[PET-OMat-S (machine-learned potential)] ordered Si0.5Sn0.5 in Cm, No. 8: formation energy per atom = 0.14 eV per atom
[PBE+rVV10L] NbWS4, free-standing 2D crystal: average DOS within approximately ±0.2 eV of the Fermi level = 0.455 states/eV per atom
[PBE] ZnIn2SiO6 in R-3, No. 148, +3% biaxial (0001) strain at constant perpendicular cell length (remark: doubtful): harmonic average of the effective mass of holes over crystal directions = 2.148 m0
[PBEsol] W5Ta in Cmmm: average DOS within approximately ±0.2 eV of the Fermi level = 0.415 states/eV per atom
[PBEsol] HfZn3 in Pm-3m, No. 221: density ρ = 9.913 g/cc, mean nearest-neighbour distance = 2.810 Å, unit cell dimension a = 3.974 Å, average Hf-site bond length (12 nearest neighbors) = 2.810 Å
[LDA+SOC] rocksalt AlAs (remark: doubtful: it includes the strain energy of another functional's geometry): energy relative to wurtzite = 203.9 meV per atom
[r2SCAN+D3(BJ)] CuAlSn in I4mm, No. 107 (remark: doubtful: it includes the strain energy of another functional's geometry): formation energy per atom = 0.17 eV per atom
[LDA] RbBa2PCl2 in P-6m2: V/N = 32.8 Å3/atom
[PBE] ordered Si0.5Ge0.5 in Fm-3m, No. 225: density ρ = 4.639 g/cc, mean nearest-neighbour distance = 2.622 Å, unit cell dimension a = 5.244 Å, average Si-site bond length (13 nearest neighbors) = 3.207 Å
[PBE] RbLiTa2O6 in Amm2, No. 38: unit cell dimension a = 7.974 Å, unit-cell edge length b = 5.677 Å, cell parameter along the c axis = 5.793 Å, density ρ = 6.969 g/cc, mean nearest-neighbour distance = 2.023 Å, shortest bond length from Li to its first coordination sphere = 1.944 Å
[PET-MAD-S 1.6 (machine-learned potential)] Zn2InN in Cmcm: V/N = 16.0 Å3/atom
[PBE] ordered Hf0.25Zr0.75Si2 in C222, No. 21: formation energy per atom = -0.55 eV per atom
[LDA] rock-salt LaTe in Fm-3m: average DOS within approximately ±0.2 eV of the Fermi level = 0.744 states/eV per atom, average Fermi velocity = 5.984 10⁵ m/s
[PBEsol] B1 ZnTe: average DOS within approximately ±0.2 eV of the Fermi level = 0.492 states/eV per atom, average Fermi velocity = 6.647 10⁵ m/s
[RPBE] LaLuAl2O6 in Fm-3m, No. 225: harmonic average of the effective mass of holes over crystal directions = 0.821 m0
[PBE] ZrSnS4, free-standing 2D crystal, +1% in-plane biaxial strain: electron affinity (EA) = 6.32 eV